Simulation summary

| compound | symmetry | system | method | wavenumber of the lowest-lying optical phonon at the Brillouin zone centre (negative if imaginary) [1/cm] |
|---|---|---|---|---|
| hexagonal MoPt3 | P6_3/mmc, no. 194 | - | MACE-MPA-0 (machine-learned potential) | 54.76 |
| A15 Mo3Si | - | keeping the Ti3Si lattice | HSE06 | 131.4 |
| tetragonal CdSnZn2Te4 | I-4, no. 82 | -1.5% uniaxial strain parallel to [001] | PET-OMat-S (machine-learned potential) | 37.21 |
| tetragonal CuNb2Sb3 | P-4m2, no. 115 | -1.5% uniaxial strain parallel to [001] | r2SCAN | 91.31 |